free-standing (011) slab of polar orthorhombic (Pca21) Hf$_{0.5}$Zr$_{0.5}$O$_{2}$ with 6 cation layers, [001] polar axis, Hf and Zr on alternating atomic planes, adsorption of 3 H$_{2}$O per face plus transfer of 1 H⁺ from the positive to the negative face in each 37 Å² cell by r2SCAN+rVV10 (remark: not checked against measurements) → relative change in interlayer spacing from the bulk value for cation layers 1 and 2 (layer 1 at the positive face of the polarisation) -6.1 %, relative change in interlayer spacing from the bulk value for cation layers 2 and 3 (layer 1 at the positive face of the polarisation) 3.1 %, relative change in interlayer spacing from the bulk value for cation layers 3 and 4 (layer 1 at the positive face of the polarisation) -1.3 %, relative change in interlayer spacing from the bulk value for cation layers 4 and 5 (layer 1 at the positive face of the polarisation) 1.9 %, relative change in interlayer spacing from the bulk value for cation layers 5 and 6 (layer 1 at the positive face of the polarisation) -4.9 %
free-standing (100) slab of polar orthorhombic (Pca21) ZrO$_{2}$ with 6 cation layers, c as the polar axis, uptake of 2 HF per surface in a 26 Å² cell by r2SCAN+rVV10 (remark: not checked against measurements) → cation layer 1–2 spacing change vs. bulk (layer 1 at surface, avg. of both sides) 0.4 %, cation layer 2–3 spacing change vs. bulk (layer 1 at surface, avg. of both sides) 0.0 %, cation layer 3–4 spacing change vs. bulk (layer 1 at surface, avg. of both sides) 0.0 %
a free-standing (111) film of 5 cation layers cut from non-polar orthorhombic (Pbcn) HfO2, indexed on a 4.9 × 5.7 × 5.2 Å cell, at -1.5% biaxial strain, bare by r2SCAN+rVV10 (remark: this method missed its lab check; the film left that phase as it relaxed, and what it became depends on the search) → cation layer 1–2 spacing change vs. bulk (layer 1 at surface, avg. of both sides) -6.7 %, cation layer 2–3 spacing change vs. bulk (layer 1 at surface, avg. of both sides) -6.6 %
freestanding anatase (I41/amd) TiO$_{2}$ (100) slab with 8 cation layers, pristine surface by r2SCAN+rVV10 (remark: this method missed its lab check) → cation layer 1–2 spacing change vs. bulk (layer 1 at surface, avg. of both sides) -14.5 %, cation layer 2–3 spacing change vs. bulk (layer 1 at surface, avg. of both sides) 12.0 %, cation layer 3–4 spacing change vs. bulk (layer 1 at surface, avg. of both sides) -8.5 %, cation layer 4–5 spacing change vs. bulk (layer 1 at surface, avg. of both sides) 8.0 %